DFT results

the reactant complex of the gas-phase protolysis Hf(N(CH3)2)4 + (CH3)2NNH2 → Hf(CH3N(CH3)NH)(N(CH3)2)3 + HN(CH3)2, singlet | ωB97X-D3(BJ) | Hf–N distance (bond broken in the reaction) 2.08 Å | Hf-N MBO (bond broken on reaction) 0.95 | H–N distance (bond broken in the reaction) 1.01 Å | H-N MBO (bond broken on reaction) 0.96 | d(Hf–N) for the bond formed by the reaction 2.53 Å | Mayer bond order of the Hf–N bond formed in the reaction 0.26